Calculated properties

- an O vacancy near the interface of amorphous Al2O3 on bixbyite In2O3(001), 0.0 Å into the amorphous Al2O3 from interface 2, at a site bonded to 2 Al + 2 In: HSE06 (remark: one site in one model; this method missed its lab check) isotropic HFCC (115In) of the atom with the largest spin population, charge state +1 5816.7 MHz
- arsenic vacancy (V_As) close to the interface of indium-terminated InAs(001) with HfO2, depth 1.9 Å into InAs from interface 1 (top cation-terminated InAs(001)/HfO2 interface), bonded to 4 In: HSE06 (remark: one site in one model; this method missed its lab check) isotropic HFCC (115In) of the atom with the largest spin population, charge state +2 4435.9 MHz